Calculated properties

formula	symmetry	case	method	remark	result
MgScNi4	F-43m	-	rMS-RPBEl	-	electronic DOS in a window of about ±0.2 eV centered on the Fermi energy 0.737 states/eV per atom
AgGaSSe	C2/m, monoclinic	with the lattice vectors of InGaSSe	SCAN+rVV10	-	electronic DOS in a window of about ±0.2 eV centered on the Fermi energy 0.457 states/eV per atom
ScZnGa5	P4/mmm, tetragonal	with the lattice vectors of YZnGa5	DFT-PBEsol	-	electronic DOS in a window of about ±0.2 eV centered on the Fermi energy 0.346 states/eV per atom
Sc3MgGa2	P4/mmm, tetragonal	with the lattice vectors of Sc3ZnGa2	rVV10	-	electronic DOS in a window of about ±0.2 eV centered on the Fermi energy 0.630 states/eV per atom
Ru2FePd5	I4/mmm, tetragonal	-	DFT-PBEsol	not the ground state	electronic DOS in a window of about ±0.2 eV centered on the Fermi energy 1.316 states/eV per atom; DOS spin polarization near E_F -5.10 %; Voigt–Reuss–Hill shear modulus 99.19 GPa; Young's modulus (Voigt–Reuss–Hill average) 260.2 GPa; c11 335.2 GPa; c12 174.7 GPa
NbRu5Si4	P4/mmm, tetragonal	-	PBEsol+SOC	doubtful	electronic DOS in a window of about ±0.2 eV centered on the Fermi energy 0.357 states/eV per atom
InAl3P3Bi	P3m1	-	DFT-PBEsol	-	electronic DOS in a window of about ±0.2 eV centered on the Fermi energy 0.115 states/eV per atom; Voigt–Reuss–Hill shear modulus 28.15 GPa; Young's modulus (Voigt–Reuss–Hill average) 73.89 GPa; c11 102.8 GPa; c12 52.62 GPa; c13 37.57 GPa
Mo3Cr	Immm	+2% biaxial strain in the (001) plane, other dimensions held	DFT-r2SCAN	-	electronic DOS in a window of about ±0.2 eV centered on the Fermi energy 0.631 states/eV per atom; mean Fermi velocity ⟨v_F⟩ 6.166 10⁵ m/s; E_strain 21.27 meV/atom; ⟨σ_∥⟩ (tension positive) 10.99 GPa
Sc2HfAg	P4/mmm, tetragonal	-	vdW-DF3-opt2	doubtful	electronic DOS in a window of about ±0.2 eV centered on the Fermi energy 1.042 states/eV per atom; mean Fermi velocity ⟨v_F⟩ 2.789 10⁵ m/s
YGe3	Cmcm	+2.4% biaxial strain in the (010) plane	AM05	-	electronic DOS in a window of about ±0.2 eV centered on the Fermi energy 0.348 states/eV per atom
Nb3VZn2C2	P3m1, trigonal	-	DFT-r2SCAN	-	electronic DOS in a window of about ±0.2 eV centered on the Fermi energy 0.418 states/eV per atom
gamma-MoC	P-6m2, hexagonal	-	AM05	-	electronic DOS in a window of about ±0.2 eV centered on the Fermi energy 0.213 states/eV per atom; mean Fermi velocity ⟨v_F⟩ 5.668 10⁵ m/s
PdGe	P213	-	r²SCAN+SOC	-	electronic DOS in a window of about ±0.2 eV centered on the Fermi energy 0.305 states/eV per atom
Rh5Zn	P4/mmm, tetragonal	under biaxial strain of +1.6% in the (001) plane	mBEEF	-	electronic DOS in a window of about ±0.2 eV centered on the Fermi energy 1.191 states/eV per atom; E_strain 7.555 meV/atom; ⟨σ_∥⟩ (tension positive) 5.762 GPa
CoGa2	P4/mmm, tetragonal	under biaxial strain of +1% in the (110) plane	rMGGAC	-	electronic DOS in a window of about ±0.2 eV centered on the Fermi energy 0.521 states/eV per atom; mean Fermi velocity ⟨v_F⟩ 5.480 10⁵ m/s
PdNi5	P-6m2, hexagonal	-	OFR2	-	electronic DOS in a window of about ±0.2 eV centered on the Fermi energy 1.931 states/eV per atom; DOS spin polarization near E_F -81.65 %; maximum local spin moment 0.732 μB